First-principles data

r2SCAN+rVV10 gives RbLiHfTe3 [P21/m] a B0 of 25 GPa.
DFT (r2SCAN) predicts that NbFe6Al6 [Immm] has a maximum atomic magnetic moment μ_max of 2.20 Bohr magnetons, a net magnetization of 0.81 T, a Fermi-level spin polarization magnitude of 10 % and an E(lowest non-FM order) − E(FM) of 6.2 meV per magnetic atom.
r2SCAN+rVV10 gives K2AsH [Cmcm] a density of 2.08 g cm⁻³, an E_compound − E_competing phases of -31 meV atom⁻¹ and an E_coh per atom of 2.29 eV per atom.
r2SCAN+U gives MgNiO(OH)F [Pmmn] an E_form of -2.12 eV per atom.